{"compound": "Zr6AlSn", "space_group": "P4/mmm, #123", "method": "r²SCAN", "density [g/cm³]": 6.657, "mean distance to the nearest neighbour [Å]": 3.086, "lattice constant a [Å]": 4.377, "lattice constant c [Å]": 9.023, "mean distance from the Zr site to its 12 nearest neighbours [Å]": 3.127}
{"compound": "HfGeN2O", "space_group": "I4mm", "method": "SevenNet-0 (machine-learned potential)", "remark": "without LO-TO splitting", "top optical phonon [cm-1]": 833}
{"compound": "Zn4S3Te", "space_group": "I-42m, #121", "method": "r2SCAN+D4", "hole mass (harmonic mean over directions) [m_e]": 0.358, "highest zone-centre vibration of the computed cell [cm⁻¹]": 316.9}
{"compound": "Zn4Se3SF4", "space_group": "P1, #1", "method": "r2SCAN+D3(BJ)", "remark": "doubtful", "hole mass (harmonic mean over directions) [m_e]": 1.195}
{"compound": "Ba2Sc2O5", "space_group": "C2/m, #12", "method": "HSE06", "volume [Å³/atom]": 17}
{"compound": "ilmenite-type ZnGeO3", "space_group": "R-3, #148", "system": "-2.4% biaxial strain in the (0001) plane", "method": "PBEsol", "static permittivity": 14}
{"compound": "K2GaF5", "space_group": "P4/mmm", "system": "on the lattice of K2AlF5", "method": "r2SCAN+D3(BJ)-ATM", "remark": "without LO-TO splitting", "top optical phonon [cm-1]": 705}
{"compound": "AgCd2GaSe4", "space_group": "I-4, #82", "method": "LDA", "remark": "doubtful: it includes the strain energy of another functional's geometry", "energy of formation [eV/atom]": -0.4}